DFT results

Task: estimate the r2SCAN+rVV10 result for La₈Sb₅Te (I4̄, tetragonal).
Answer: average volume of lanthanum atoms by Bader partitioning 25.7 Å3, average volume of antimony atoms by Bader partitioning 41.0 Å3 and average volume of tellurium atoms by Bader partitioning 40.0 Å3

Task: estimate the r2SCAN result for Y₅Ru₄Si₁₄ (P2₁/c, monoclinic).
Answer: average volume of yttrium atoms by Bader partitioning 14.8 Å3, average volume of ruthenium atoms by Bader partitioning 19.2 Å3 and average volume of silicon atoms by Bader partitioning 17.9 Å3

Q: What does r2SCAN give for Nb4AuSnB2 (P-6m2)?
A: The average volume of niobium atoms by Bader partitioning is 14.0 Å3, the average volume of gold atoms by Bader partitioning is 23.1 Å3, the average volume of tin atoms by Bader partitioning is 23.9 Å3 and the average volume of boron atoms by Bader partitioning is 12.2 Å3.

Q: What does r2SCAN give for LaZnSn (P-6m2)?
A: The average volume of lanthanum atoms by Bader partitioning is 24.8 Å3, the average volume of zinc atoms by Bader partitioning is 20.7 Å3 and the average volume of tin atoms by Bader partitioning is 33.6 Å3.

Q: What does r2SCAN give for LaCo₃Sn₂ (P6₃/mmc, hexagonal)?
A: The average volume of lanthanum atoms by Bader partitioning is 25.1 Å3, the average volume of cobalt atoms by Bader partitioning is 14.0 Å3 and the average volume of tin atoms by Bader partitioning is 25.1 Å3.

Task: estimate the r2SCAN+U result for Ca8Mn5Ti3O23 (Pmm2).
Answer: average volume of calcium atoms by Bader partitioning 11.8 Å3, average volume of manganese atoms by Bader partitioning 6.8 Å3, average volume of titanium atoms by Bader partitioning 7.1 Å3 and average volume of oxygen atoms by Bader partitioning 12.6 Å3

Q: What does r2SCAN give for LaYAgAu (F4̄3m, cubic)?
A: The average volume of lanthanum atoms by Bader partitioning is 22.6 Å3, the average volume of yttrium atoms by Bader partitioning is 17.5 Å3, the average volume of silver atoms by Bader partitioning is 28.6 Å3 and the average volume of gold atoms by Bader partitioning is 32.9 Å3.

Q: What does r2SCAN give for Zr₅TiN₆ (C2/m, monoclinic)?
A: The average volume of zirconium atoms by Bader partitioning is 11.3 Å3, the average volume of titanium atoms by Bader partitioning is 8.7 Å3 and the average volume of nitrogen atoms by Bader partitioning is 12.5 Å3.

Q: What does r2SCAN give for La2Ru (Pnma)?
A: The average volume of lanthanum atoms by Bader partitioning is 25.7 Å3 and the average volume of ruthenium atoms by Bader partitioning is 32.4 Å3.

Q: What does r2SCAN give for LiPdPSe₄ (I4/mcm, tetragonal)?
A: The average volume of lithium atoms by Bader partitioning is 4.8 Å3, the average volume of palladium atoms by Bader partitioning is 22.7 Å3, the average volume of phosphorus atoms by Bader partitioning is 14.2 Å3 and the average volume of selenium atoms by Bader partitioning is 32.4 Å3.

Task: estimate the r2SCAN result for MgTaRhIr (F4̄3m, cubic).
Answer: average volume of magnesium atoms by Bader partitioning 4.9 Å3, average volume of tantalum atoms by Bader partitioning 13.2 Å3, average volume of rhodium atoms by Bader partitioning 19.6 Å3 and average volume of iridium atoms by Bader partitioning 23.8 Å3

Task: estimate the r2SCAN result for TiNb₃Mo₄ (Pmmm, orthorhombic).
Answer: average volume of titanium atoms by Bader partitioning 10.4 Å3, average volume of niobium atoms by Bader partitioning 15.1 Å3 and average volume of molybdenum atoms by Bader partitioning 18.9 Å3

Q: What does r2SCAN give for CoPd (P4/mmm)?
A: The average volume of cobalt atoms by Bader partitioning is 11.0 Å3 and the average volume of palladium atoms by Bader partitioning is 15.3 Å3.

Q: What does r2SCAN+rVV10 give for Y₃MgC₃ (Pmma, orthorhombic)?
A: The average volume of yttrium atoms by Bader partitioning is 17.3 Å3, the average volume of magnesium atoms by Bader partitioning is 28.3 Å3 and the average volume of carbon atoms by Bader partitioning is 17.7 Å3.

Q: What does r2SCAN+rVV10 give for Cs₂Cd₂Te₂S (C2/m, monoclinic)?
A: The average volume of cesium atoms by Bader partitioning is 39.8 Å3, the average volume of cadmium atoms by Bader partitioning is 22.6 Å3, the average volume of tellurium atoms by Bader partitioning is 49.3 Å3 and the average volume of sulfur atoms by Bader partitioning is 33.3 Å3.

Q: What does r2SCAN give for CaYPt4Si4 (P4mm)?
A: The average volume of calcium atoms by Bader partitioning is 12.8 Å3, the average volume of yttrium atoms by Bader partitioning is 14.8 Å3, the average volume of platinum atoms by Bader partitioning is 24.3 Å3 and the average volume of silicon atoms by Bader partitioning is 12.0 Å3.

Q: What does r2SCAN+rVV10 give for Ca₃Sn₂S₇ (P6₃, hexagonal)?
A: The average volume of calcium atoms by Bader partitioning is 13.7 Å3, the average volume of tin atoms by Bader partitioning is 16.6 Å3 and the average volume of sulfur atoms by Bader partitioning is 33.6 Å3.

Q: What does r2SCAN give for ZrNiSb (P-6m2)?
A: The average volume of zirconium atoms by Bader partitioning is 15.4 Å3, the average volume of nickel atoms by Bader partitioning is 16.2 Å3 and the average volume of antimony atoms by Bader partitioning is 24.2 Å3.

Q: What does r2SCAN give for NaAc₂NbO₆ (P2₁/c, monoclinic)?
A: The average volume of sodium atoms by Bader partitioning is 7.4 Å3, the average volume of actinium atoms by Bader partitioning is 21.4 Å3, the average volume of niobium atoms by Bader partitioning is 8.7 Å3 and the average volume of oxygen atoms by Bader partitioning is 14.4 Å3.

Q: What does r2SCAN give for Pd₉CuGa₂ (P4/mmm, tetragonal)?
A: The average volume of palladium atoms by Bader partitioning is 15.4 Å3, the average volume of copper atoms by Bader partitioning is 11.3 Å3 and the average volume of gallium atoms by Bader partitioning is 11.8 Å3.

Task: estimate the r2SCAN result for YbFe₆Ge₆ (P6/mmm, hexagonal).
Answer: average volume of ytterbium atoms by Bader partitioning 14.0 Å3, average volume of iron atoms by Bader partitioning 11.7 Å3 and average volume of germanium atoms by Bader partitioning 16.6 Å3

Q: What does r2SCAN give for FeRh₆Ga (C2/m, monoclinic)?
A: The average volume of iron atoms by Bader partitioning is 9.9 Å3, the average volume of rhodium atoms by Bader partitioning is 14.7 Å3 and the average volume of gallium atoms by Bader partitioning is 10.9 Å3.

Task: estimate the r2SCAN result for La5Ag4Zn (P4/mmm).
Answer: average volume of lanthanum atoms by Bader partitioning 25.1 Å3, average volume of silver atoms by Bader partitioning 30.6 Å3 and average volume of zinc atoms by Bader partitioning 27.1 Å3

Q: What does r2SCAN give for Ca₃Ni₂Zn₂Sb₄ (P3̄m1, trigonal)?
A: The average volume of calcium atoms by Bader partitioning is 14.6 Å3, the average volume of nickel atoms by Bader partitioning is 19.9 Å3, the average volume of zinc atoms by Bader partitioning is 17.0 Å3 and the average volume of antimony atoms by Bader partitioning is 36.1 Å3.

Q: What does r2SCAN give for Ti4Ta2Mo (P-1)?
A: The average volume of titanium atoms by Bader partitioning is 13.6 Å3, the average volume of tantalum atoms by Bader partitioning is 22.0 Å3 and the average volume of molybdenum atoms by Bader partitioning is 21.3 Å3.

Task: estimate the r2SCAN+rVV10 result for C7H8ClNO (P21/c).
Answer: average volume of carbon atoms by Bader partitioning 9.6 Å3, average volume of hydrogen atoms by Bader partitioning 5.4 Å3, average volume of oxygen atoms by Bader partitioning 16.6 Å3, average volume of nitrogen atoms by Bader partitioning 13.3 Å3 and average volume of chlorine atoms by Bader partitioning 36.5 Å3

Q: What does r2SCAN+rVV10 give for Y₄BiSbSe₂ (P2/m, monoclinic)?
A: The average volume of yttrium atoms by Bader partitioning is 16.6 Å3, the average volume of bismuth atoms by Bader partitioning is 41.5 Å3, the average volume of antimony atoms by Bader partitioning is 40.5 Å3 and the average volume of selenium atoms by Bader partitioning is 33.3 Å3.

Q: What does r2SCAN give for Sr₂Ir₃ZnSi₄ (P4̄m2, tetragonal)?
A: The average volume of strontium atoms by Bader partitioning is 16.4 Å3, the average volume of iridium atoms by Bader partitioning is 25.3 Å3, the average volume of zinc atoms by Bader partitioning is 14.2 Å3 and the average volume of silicon atoms by Bader partitioning is 13.9 Å3.

Task: estimate the r2SCAN result for LaMg₃Pt₂ (Immm, orthorhombic).
Answer: average volume of lanthanum atoms by Bader partitioning 22.6 Å3, average volume of magnesium atoms by Bader partitioning 7.9 Å3 and average volume of platinum atoms by Bader partitioning 41.7 Å3

Task: estimate the r2SCAN result for Fe₂RhPt₂ (C2/m, monoclinic).
Answer: average volume of iron atoms by Bader partitioning 10.1 Å3, average volume of rhodium atoms by Bader partitioning 15.1 Å3 and average volume of platinum atoms by Bader partitioning 17.5 Å3

Q: What does r2SCAN+rVV10 give for hafnium trisulfide (HfS₃) (Cmcm, orthorhombic)?
A: The average volume of hafnium atoms by Bader partitioning is 11.8 Å3 and the average volume of sulfur atoms by Bader partitioning is 23.9 Å3.

Q: What does r2SCAN give for ZrTa2Mo (Immm)?
A: The average volume of zirconium atoms by Bader partitioning is 14.8 Å3, the average volume of tantalum atoms by Bader partitioning is 19.4 Å3 and the average volume of molybdenum atoms by Bader partitioning is 20.3 Å3.